Computed values

trigonal NiMo2 (space group P-3m1, No. 164)
functional: GGA-PBEsol
density: 10.01 g/cm³
mean distance to the nearest neighbour: 2.633 Å
lattice constant a: 2.667 Å
lattice constant c: 6.749 Å
mean distance from the Mo site to its 3 nearest neighbours: 2.633 Å

tetragonal Ba2ZrPbO6 (space group P4/mmm, No. 123)
functional: GGA-PBEsol
density: 7.359 g/cm³
mean distance to the nearest neighbour: 2.271 Å
lattice constant a: 4.234 Å
lattice constant c: 8.424 Å
mean distance from the Zr site to its 4 nearest neighbours: 2.087 Å

AgLiNb2O6 (space group R3)
functional: GGA-PBE
density: 5.494 g/cm³
mean distance to the nearest neighbour: 1.964 Å
lattice constant a: 5.425 Å
lattice constant c: 14.11 Å
mean distance from the Ag site to its 6 nearest neighbours: 2.537 Å

ZnSc2SiO6 (space group I4/m)
functional: DFT-LDA
density: 4.965 g/cm³
mean distance to the nearest neighbour: 1.835 Å
lattice constant a: 5.118 Å
lattice constant c: 7.135 Å
mean distance from the Sc site to its 4 nearest neighbours: 2.157 Å

trigonal PbSi7C8 (space group P3m1, No. 156)
functional: r²SCAN
density: 4.633 g/cm³
mean distance to the nearest neighbour: 1.898 Å
lattice constant a: 3.150 Å
lattice constant c: 20.85 Å
mean distance from the Pb site to its 4 nearest neighbours: 2.163 Å

cubic CuInIr4O8 (space group F-43m, No. 216), +1.2% uniaxial strain along [110]
functional: GGA-PBE
density: 10.10 g/cm³
mean distance to the nearest neighbour: 2.099 Å
shortest distance from Ir to its first shell of neighbours: 2.078 Å
longest distance from Ir to its first shell of neighbours: 2.098 Å
mean transverse strain: -0.464 %

IrZr (space group Pm-3m)
functional: GGA-PBE
density: 13.06 g/cm³
mean distance to the nearest neighbour: 2.861 Å
lattice constant a: 3.303 Å
mean distance from the Ir site to its 8 nearest neighbours: 2.861 Å
expt.: a = 3.318 Å (B2)

trigonal PdIn2Si2 (space group P-3m1, No. 164)
functional: DFT-LDA
density: 6.585 g/cm³
mean distance to the nearest neighbour: 2.546 Å
lattice constant a: 3.689 Å
lattice constant c: 8.390 Å
mean distance from the In site to its 7 nearest neighbours: 2.861 Å

AlNbO4 (space group P21)
functional: GGA-PBEsol
density: 5.208 g/cm³
mean distance to the nearest neighbour: 1.902 Å
lattice constant a: 4.890 Å
lattice constant b: 4.722 Å
lattice constant c: 5.119 Å
β of the conventional cell: 97.28 °

monoclinic ordered In0.5Al0.5Sb0.25As0.75 (space group Pm, No. 6)
functional: DFT-LDA
density: 4.961 g/cm³
mean distance to the nearest neighbour: 2.507 Å
lattice constant a: 5.960 Å
lattice constant b: 4.213 Å
lattice constant c: 8.401 Å
β of the conventional cell: 90.20 °

rhombohedral Pb6SnSe7 (space group R-3, No. 148)
functional: GGA-PBEsol
density: 8.081 g/cm³
mean distance to the nearest neighbour: 3.017 Å
lattice constant a: 11.38 Å
lattice constant c: 10.52 Å
mean distance from the Se site to its 6 nearest neighbours: 3.041 Å

cubic BaTiO3 (space group Pm-3m, No. 221), +1.5% uniaxial strain along [001]
functional: GGA-PBEsol
density: 6.088 g/cm³
mean distance to the nearest neighbour: 2.155 Å
shortest distance from Ba to its first shell of neighbours: 2.805 Å
longest distance from Ba to its first shell of neighbours: 2.832 Å
mean transverse strain: -0.373 %
expt.: unstrained BaTiO3 (cubic, Pm-3m): density = 6.02 g/cm³